Computed values

[HSE06] La6GeTe3S2 (C2/m, monoclinic), phosphorus-on-tellurium substitution (site 2 of 2), 1/9 substitution: density of states within about 0.4 eV of the Fermi energy = 0.358 states/eV per atom
[HSE06] PtNa4O4 (I4/m, tetragonal): formation enthalpy = -1.1 eV per atom